## La4Tl3 (I4/mmm)
DFT (r2SCAN) results
ρ: 8.47 g/cc
energy above the lowest-energy combination of other phases: 45 meV per atom
cohesive energy: 3.60 eV per atom
total DOS at the Fermi energy: 0.65 per eV per atom

## YBiTe3 (R-3m), temperature: 600, bands: hse06, carriers: holes, doping: 19
perturbation theory (r2SCAN) results
ε∞ (AMSET input): 13.8

## YReBeB3 (Pbam)
hybrid DFT (HSE06) results
calculated energy gap: 0.00 eV

## (110) ScHfAu4 surface (P4/mmm)
DFT (r2SCAN) results
surface energy γ: 1.29 J/m2